{"compound": "cubic K2Mg2(SO4)3", "space_group": "No. 198", "method": "r2SCAN shifted to the HSE06 gap", "n_∞": 1.56, "optical permittivity ε_opt": 2.44, "real part of the complex refractive index at 589 nm": 1.57, "Abbe no.": 90, "photon energy at which the direct absorption coefficient reaches 1 μm⁻¹ [eV]": 9.14, "calculated E_onset − E_g [eV]": 1.45, "observed": "refractive index 1.535 (at 589 nm)"}
{"compound": "rhombohedral CoMn3O8", "space_group": "No. 166", "method": "r2SCAN+U+rVV10 shifted to the HSE06 gap", "n_∞": 2.56, "optical permittivity ε_opt": 6.57, "real part of the complex refractive index at 589 nm": 2.76, "long-wavelength Δn": 0.544, "birefringence at 589 nm": 0.634, "Abbe no.": 8.8}
{"compound": "orthorhombic RaCu3O4", "space_group": "No. 65", "method": "r2SCAN shifted to the HSE06 gap", "n_∞": 2.21, "optical permittivity ε_opt": 4.87, "real part of the complex refractive index at 589 nm": 2.39, "long-wavelength Δn": 0.623, "birefringence at 589 nm": 0.865, "Abbe no.": 6.9}
{"compound": "NaCl-type BaPo", "method": "r2SCAN+rVV10 shifted to the HSE06 gap", "n_∞": 2.46, "optical permittivity ε_opt": 6.06, "real part of the complex refractive index at 589 nm": 2.75, "photon energy at which the direct absorption coefficient reaches 1 μm⁻¹ [eV]": 2.54, "calculated E_onset − E_g [eV]": 0.48, "photon energy at which the direct absorption coefficient reaches 10 μm⁻¹ [eV]": 2.73}
{"compound": "Li10N3I", "space_group": "P-6m2", "method": "r2SCAN shifted to the HSE06 gap", "n_∞": 2.13, "optical permittivity ε_opt": 4.56, "real part of the complex refractive index at 589 nm": 2.30, "long-wavelength Δn": 0.003, "birefringence at 589 nm": 0.031, "photon energy at which the direct absorption coefficient reaches 1 μm⁻¹ [eV]": 2.95}
{"compound": "monoclinic Na3ZrF7", "space_group": "No. 8", "method": "r2SCAN shifted to the HSE06 gap", "n_∞": 1.41, "optical permittivity ε_opt": 1.99, "real part of the complex refractive index at 589 nm": 1.42, "long-wavelength Δn": 0.008, "birefringence at 589 nm": 0.008, "Abbe no.": 84}
{"compound": "monoclinic C13H18O2S5", "space_group": "No. 15", "method": "r2SCAN+rVV10 shifted to the HSE06 gap", "n_∞": 1.87, "optical permittivity ε_opt": 3.51, "real part of the complex refractive index at 589 nm": 1.96, "long-wavelength Δn": 0.355, "birefringence at 589 nm": 0.458, "Abbe no.": 10}
{"compound": "BaCdO2", "space_group": "Pnma", "method": "r2SCAN shifted to the HSE06 gap", "n_∞": 2.09, "optical permittivity ε_opt": 4.35, "real part of the complex refractive index at 589 nm": 2.18, "long-wavelength Δn": 0.021, "birefringence at 589 nm": 0.020, "photon energy at which the direct absorption coefficient reaches 1 μm⁻¹ [eV]": 2.74}
{"compound": "cubic Cs3Re4O4(PO4)3", "space_group": "No. 215", "method": "r2SCAN shifted to the HSE06 gap", "n_∞": 1.99, "optical permittivity ε_opt": 3.96, "real part of the complex refractive index at 589 nm": 2.05, "photon energy at which the direct absorption coefficient reaches 1 μm⁻¹ [eV]": 1.54, "calculated E_onset − E_g [eV]": 0.10, "photon energy at which the direct absorption coefficient reaches 10 μm⁻¹ [eV]": 3.56}
{"compound": "triclinic C13H10N4O", "space_group": "No. 2", "method": "r2SCAN+rVV10 shifted to the HSE06 gap", "n_∞": 1.83, "optical permittivity ε_opt": 3.36, "real part of the complex refractive index at 589 nm": 1.89, "long-wavelength Δn": 0.473, "birefringence at 589 nm": 0.544, "Abbe no.": 19}
{"compound": "monoclinic RbNaBeBr4", "space_group": "No. 11", "method": "r2SCAN+rVV10 shifted to the HSE06 gap", "n_∞": 1.72, "optical permittivity ε_opt": 2.97, "real part of the complex refractive index at 589 nm": 1.75, "long-wavelength Δn": 0.008, "birefringence at 589 nm": 0.009, "Abbe no.": 40}
{"compound": "trigonal KCaRuCl6", "space_group": "No. 163", "method": "r2SCAN+rVV10 shifted to the HSE06 gap", "n_∞": 1.77, "optical permittivity ε_opt": 3.12, "real part of the complex refractive index at 589 nm": 1.83, "long-wavelength Δn": 0.028, "birefringence at 589 nm": 0.037, "photon energy at which the direct absorption coefficient reaches 1 μm⁻¹ [eV]": 2.25}
{"compound": "U(PO4)(OH)", "space_group": "Cmce", "method": "r2SCAN+U shifted to the HSE06 gap", "n_∞": 1.77, "optical permittivity ε_opt": 3.14, "real part of the complex refractive index at 589 nm": 1.80, "long-wavelength Δn": 0.059, "birefringence at 589 nm": 0.063, "Abbe no.": 40}
{"compound": "rhombohedral Sr2NH", "space_group": "No. 166", "method": "r2SCAN shifted to the HSE06 gap", "n_∞": 2.20, "optical permittivity ε_opt": 4.83, "real part of the complex refractive index at 589 nm": 2.38, "long-wavelength Δn": 0.054, "birefringence at 589 nm": 0.091, "photon energy at which the direct absorption coefficient reaches 1 μm⁻¹ [eV]": 2.81}
{"compound": "KLiO", "space_group": "Pnma", "method": "r2SCAN shifted to the HSE06 gap", "n_∞": 1.64, "optical permittivity ε_opt": 2.70, "real part of the complex refractive index at 589 nm": 1.67, "long-wavelength Δn": 0.106, "birefringence at 589 nm": 0.120, "Abbe no.": 29}
{"compound": "monoclinic Tl3ErTm2Te6", "space_group": "No. 12", "method": "r2SCAN+rVV10 shifted to the HSE06 gap", "n_∞": 3.00, "optical permittivity ε_opt": 9.02, "real part of the complex refractive index at 589 nm": 3.46, "long-wavelength Δn": 0.094, "birefringence at 589 nm": 0.099, "photon energy at which the direct absorption coefficient reaches 1 μm⁻¹ [eV]": 2.45}
{"compound": "Li3Mg2F7", "space_group": "Cmc21", "method": "r2SCAN shifted to the HSE06 gap", "n_∞": 1.37, "optical permittivity ε_opt": 1.88, "real part of the complex refractive index at 589 nm": 1.38, "long-wavelength Δn": 0.000, "birefringence at 589 nm": 0.000, "Abbe no.": 130}
{"compound": "orthorhombic Na2LiVO4", "space_group": "No. 31", "method": "r2SCAN shifted to the HSE06 gap", "n_∞": 1.74, "optical permittivity ε_opt": 3.04, "real part of the complex refractive index at 589 nm": 1.78, "long-wavelength Δn": 0.007, "birefringence at 589 nm": 0.009, "Abbe no.": 30}
{"compound": "C12H36Cl3CrO6S6", "space_group": "R-3", "method": "r2SCAN+rVV10 shifted to the HSE06 gap", "n_∞": 1.66, "optical permittivity ε_opt": 2.76, "real part of the complex refractive index at 589 nm": 1.68, "long-wavelength Δn": 0.010, "birefringence at 589 nm": 0.010, "Abbe no.": 47}
{"compound": "monoclinic K2ZnSbH", "space_group": "No. 11", "method": "r2SCAN+rVV10 shifted to the HSE06 gap", "n_∞": 2.44, "optical permittivity ε_opt": 5.93, "real part of the complex refractive index at 589 nm": 2.97, "long-wavelength Δn": 0.521, "birefringence at 589 nm": 1.022, "photon energy at which the direct absorption coefficient reaches 1 μm⁻¹ [eV]": 2.42}
{"compound": "Li4MnSn2Se7", "space_group": "Cc", "method": "r2SCAN+rVV10 shifted to the HSE06 gap", "n_∞": 2.32, "optical permittivity ε_opt": 5.40, "real part of the complex refractive index at 589 nm": 2.52, "long-wavelength Δn": 0.011, "birefringence at 589 nm": 0.034, "photon energy at which the direct absorption coefficient reaches 1 μm⁻¹ [eV]": 2.53}
{"compound": "hexagonal BaMgSiO4", "space_group": "No. 173", "method": "r2SCAN shifted to the HSE06 gap", "n_∞": 1.65, "optical permittivity ε_opt": 2.72, "real part of the complex refractive index at 589 nm": 1.67, "long-wavelength Δn": 0.001, "birefringence at 589 nm": 0.001, "Abbe no.": 59}
{"compound": "AcInF6", "space_group": "Fm-3m", "method": "r2SCAN shifted to the HSE06 gap", "n_∞": 1.37, "optical permittivity ε_opt": 1.89, "real part of the complex refractive index at 589 nm": 1.38, "Abbe no.": 86, "photon energy at which the direct absorption coefficient reaches 1 μm⁻¹ [eV]": 8.62, "calculated E_onset − E_g [eV]": 0.89}
{"compound": "Rb4InI5", "space_group": "I4", "method": "r2SCAN+rVV10 shifted to the HSE06 gap", "n_∞": 1.85, "optical permittivity ε_opt": 3.44, "real part of the complex refractive index at 589 nm": 1.93, "long-wavelength Δn": 0.026, "birefringence at 589 nm": 0.053, "Abbe no.": 14}
{"compound": "rhombohedral Mg2AlPaS6", "space_group": "No. 146", "method": "r2SCAN shifted to the HSE06 gap", "n_∞": 2.50, "optical permittivity ε_opt": 6.25, "real part of the complex refractive index at 589 nm": 2.68, "long-wavelength Δn": 0.020, "birefringence at 589 nm": 0.022, "Abbe no.": 9.8}
{"compound": "PaOSeCl", "space_group": "R3m", "method": "r2SCAN+rVV10 shifted to the HSE06 gap", "n_∞": 2.64, "optical permittivity ε_opt": 6.97, "real part of the complex refractive index at 589 nm": 3.09, "long-wavelength Δn": 0.259, "birefringence at 589 nm": 0.470, "photon energy at which the direct absorption coefficient reaches 1 μm⁻¹ [eV]": 2.41}
{"compound": "monoclinic ScMoO4F", "space_group": "No. 12", "method": "r2SCAN shifted to the HSE06 gap", "n_∞": 1.83, "optical permittivity ε_opt": 3.35, "real part of the complex refractive index at 589 nm": 1.87, "long-wavelength Δn": 0.055, "birefringence at 589 nm": 0.061, "Abbe no.": 28}
{"compound": "orthorhombic Na3IrH6", "space_group": "No. 62", "method": "r2SCAN shifted to the HSE06 gap", "n_∞": 1.80, "optical permittivity ε_opt": 3.23, "real part of the complex refractive index at 589 nm": 1.84, "long-wavelength Δn": 0.019, "birefringence at 589 nm": 0.023, "Abbe no.": 29}
{"compound": "triclinic Na5H7S4O18", "space_group": "No. 2", "method": "r2SCAN shifted to the HSE06 gap", "n_∞": 1.52, "optical permittivity ε_opt": 2.30, "real part of the complex refractive index at 589 nm": 1.53, "long-wavelength Δn": 0.032, "birefringence at 589 nm": 0.032, "Abbe no.": 86}
{"compound": "RaCl4", "space_group": "C2/m", "method": "r2SCAN+rVV10 shifted to the HSE06 gap", "n_∞": 2.03, "optical permittivity ε_opt": 4.10, "real part of the complex refractive index at 589 nm": 2.13, "long-wavelength Δn": 0.827, "birefringence at 589 nm": 1.031, "photon energy at which the direct absorption coefficient reaches 1 μm⁻¹ [eV]": 3.90}
{"compound": "monoclinic Ba6PdS5", "space_group": "No. 12", "method": "r2SCAN+rVV10 shifted to the HSE06 gap", "n_∞": 2.35, "optical permittivity ε_opt": 5.54, "real part of the complex refractive index at 589 nm": 2.77, "long-wavelength Δn": 0.004, "birefringence at 589 nm": 0.040, "photon energy at which the direct absorption coefficient reaches 1 μm⁻¹ [eV]": 2.23}
{"compound": "orthorhombic BaMn3Fe3O11", "space_group": "No. 63", "method": "r2SCAN+U shifted to the HSE06 gap", "n_∞": 2.41, "optical permittivity ε_opt": 5.79, "real part of the complex refractive index at 589 nm": 2.60, "long-wavelength Δn": 0.137, "birefringence at 589 nm": 0.177, "photon energy at which the direct absorption coefficient reaches 1 μm⁻¹ [eV]": 2.32}